DFT results

r²SCAN gives TiNi2Si2 (space group I4/mmm, no. 139) a mean density of states in a window of roughly ±0.4 eV centred on EF of 0.655 states/eV per atom.
MGGAC predicts that a neutral Si-on-Fe antisite (site 1 of 2) in LaFe2Si (space group R3m) (32-atom cell) (remark: doubtful) has a total spin moment ms of the cell of 29.95 μB.
r²SCAN gives a P-for-O substitution (5-fold site) in BaPbO3 (space group Imma, no. 74) (sublattice concentration 1/18) an a-axis lattice constant of 6.091 Å, a lattice parameter b of 8.783 Å, a cell parameter along the c axis of 6.200 Å, an average distance from the dopant site to its 2 nearest neighbors of 2.503 Å and an atomic volume change ΔΩ/Ω0 of 5.038 %.
r2SCAN+D3(BJ) gives the (11-20) surface of SrHOBr (space group P63mc) (10.4 Å film) an E_vac − E_VBM of 6.23 eV.
PBEsol+DMFT gives the (10-10) CoPt5 surface (space group P-62m, no. 189) (12.3-Å-thick slab) a maximum dynamically screened moment of a d shell in the paramagnetic state of 1.741 μB and a maximum short-time (τ = 0) d-shell moment of 1.971 μB.
PBEsol+DMFT predicts that the (101) Mg2TiAu3 surface (space group P4/mmm, no. 123) (9.1-Å-thick slab) has a maximum dynamically screened moment of a d shell in the paramagnetic state of 0.561 μB, a maximum short-time (τ = 0) d-shell moment of 1.746 μB and a mass enhancement m*/m of 1.313.
HSE06 gives NaAg3ZrS4 (space group P-43m) a crystallographic density Dx of 4.040 g/cm3, an average distance from each atom to its closest neighbor of 2.534 Å, an a-axis lattice constant of 6.150 Å and an average distance from S to its 5 nearest neighbors of 2.621 Å.
PBEsol predicts that the (100) surface of Tl2ZnSiTe4 (space group I-42m) (4.2 Å film) has an E_vac − E_VBM of 5.17 eV.